compound & space group & functional & B$_{0}$ [GPa] \\
\hline
In4AlN5 & Cmc21 & r2SCAN+rVV10 & 156 \\
Li$_{2}$Ir intermetallic & P6/mmm, no. 191 & PBEsol & 89 \\
As1 La1 Se1 & Pnma, no. 62 & r2SCAN & 68 \\
Br2 C1 Hf2 & P$\bar{3}$m1, no. 164 & r2SCAN+D4 & 51 \\
Ge7 Mn6 O30 Ti5 & P$\bar{1}$, no. 2 & r2SCAN+U & 139 \\
silver nickel vanadium oxide (Ag$_{2}$NiV$_{2}$O$_{7}$) & C2/c, no. 15 & r2SCAN+U & 64 \\
lithium palladium hydride (Li$_{2}$Pd$_{2}$H$_{3}$) & P4/mmm, no. 123 & PBEsol & 104 \\
As4 Br4 Cl2 F7 O1 Rb3 & P1, no. 1 & r2SCAN & 9 \\